Formula  Space group  Functional  ΔHf [eV per atom]  lab value
chalcopyrite AgInSe₂  -  HSE06+D3  -0.48  formation enthalpy = -241.8 kJ/mol
TlAg47S24  P2/m  r²SCANh  -0.16  -
BaLaSiN₃  No. 64  r²SCAN+rVV10  -1.53  -
Ag2ZnBe3Al2Te8  P-4  r²SCAN+rVV10  -0.41  -